When a free-standing HfO₂ slab (parent phase: polar orthorhombic Pca21, orientation: (001), cation layers: 6) (polar axis c, 1×2 cell, with 2 × (OH⁻ added on the positive face and H⁺ added on the negative face), doped with 1 N for O and 1 F for O per 52 Å² cell, dopants in the outermost cation layer at the polarization's negative face) is calculated with PBEsol on r²SCAN+rVV10 geometries (remark: not checked against measurements), the solution energy (taking up HF and NH3 and giving off H2O) is 0.079 eV per N.